Computed values

[r2SCAN meta-GGA] Hf3Zr3GeSi2 (P-62m), cell parameters taken from Hf3Ti3GeSi2: B_0 = 211 GPa
[DFT (PBEsol)] Cd2Sn2STe3 (P4/mmm): B_0 = 55 GPa
[PET-OMat-S (machine-learned potential)] Hf2MnCo3 (P63/mmc) (remark: not the ground state): B_0 = 160 GPa
[rigid-ion Morse (force field)] zinc metagermanate (R32), cell parameters taken from NiGeO3: B_0 = 194 GPa
[r2SCAN meta-GGA] MnCo3Pd2Ni2 (P-4m2): B_0 = 181 GPa
[MACE-MPA-0 (machine-learned potential)] BaSeP2O8 (C2/m): B_0 = 66 GPa
[EAM (force field)] Fe4Pt4Ni (I4/mmm): B_0 = 202 GPa
[DFT (PBEsol)] ordered Rb1.5Li0.5AgBi (Pm): B_0 = 16 GPa
[PET-OMat-S (machine-learned potential)] Sr2UMgO6 (Fm-3m): B_0 = 110 GPa
[r2SCAN meta-GGA] Cu3Al (Pm-3m), cell parameters taken from Ni3Al: B_0 = 236 GPa
[MACE-MPA-0 (machine-learned potential)] Na2YSbTe4 (P2/m): B_0 = 24 GPa
[r2SCAN meta-GGA] AlBP2 (R3m), on the lattice of AlBAs2: B_0 = 62 GPa